crystal, space group, case, theory, result
SbAsN2O2, P1, -, PBEsol, bulk modulus K 28 GPa
Zr7C2N5, P-1, "neutral N vacancy defect (Vac_N) (site 1 of 3), periodic cell with 28 atoms", r²SCAN, mean radial displacement of the defect's first coordination shell (positive outward) 0.060 angstrom; maximum host-atom displacement Δr_max 0.074 angstrom
HfPd5In4, P4/mmm, "(110) surface, 9.4 Å film", BEEF-vdW, vacuum work function 4.52 eV
PtNi6Ge, P-6m2, -, optPBE-vdW, electronic DOS in a window of about ±0.4 eV centered on the Fermi energy 1.486 states/eV per atom; spin polarisation near the Fermi level -18.24 %; maximum local spin moment 0.261 Bohr magnetons
Mg4In3Cd, P4/mmm, -, rMGGAC, electronic DOS in a window of about ±0.4 eV centered on the Fermi energy 0.355 states/eV per atom
Ta3PbS6, P63/mcm, "neutral Ta vacancy (site 2 of 2), 40-atom cell", HSE12s, electronic DOS in a window of about ±0.4 eV centered on the Fermi energy 0.268 states/eV per atom
Ga4NPAs2, I-42m, "(100) surface, 5.3 Å film", AM05, electron affinity 4.36 eV
LaAgS2O8, P-3m1, -, HSE06, ΔE_f -1.94 eV per atom
Fe3Pt2Pd, -, "thin (101)-oriented layer, approximately 10 Å in thickness, {301}-oriented with respect to the parent tetragonal axes", v2-sregTM, electronic DOS in a window of about ±0.2 eV centered on the Fermi energy 0.727 states/eV per atom; spin polarisation near the Fermi level -52.87 %; maximum local spin moment 3.108 Bohr magnetons
LiRuF6, P312, "neutral Xe interstitial, 24-atom cell", r²SCAN, computed largest eigenvalue gap in the neighborhood of the Fermi level 0.468 eV; computed energy gap between occupied and unoccupied states 0.329 eV
beta-TaNO, P21/c, "La substituting for Ta, 1 in 8", r²SCAN, energy of substitution 2.63 eV
Sn2Pt3S2Se8, P3m1, "Te-on-S substitution (Te_S) (next to 3 Pt), substituted fraction x = 1/6", r2SCAN+D3(BJ), a-axis length 3.745 angstrom; c 28.10 angstrom; mean dopant–neighbour distance over the 3 closest atoms 2.642 angstrom; relative change in mean atomic volume 1.512 %